Simulation summary

At the DFT (PBEsol) level, SrHfO3 (perovskite, 8 f.u. cell, 2 Sn in place of Hf) (one quasirandom arrangement, vanishing stress tensor, sp. gr. P21/m) (remark: not checked against measurements) shows a lowest optical phonon frequency at q = 0 (40-atom cell, no non-analytic correction) of 67 cm⁻¹ and a max. optical phonon freq. at Γ (40-atom cell, no NAC) of 805 cm⁻¹.

At the DFT (PBEsol) level, rock-salt MgO with 1 Ti in place of Mg and 1 vacant Mg site in a 16 f.u. cell (lowest-energy config. found, stress = 0, SG I4/mmm) (remark: not checked against measurements) shows a lowest optical phonon frequency at q = 0 (31-atom cell, no non-analytic correction) of 190 cm⁻¹ and a max. optical phonon freq. at Γ (31-atom cell, no NAC) of 658 cm⁻¹.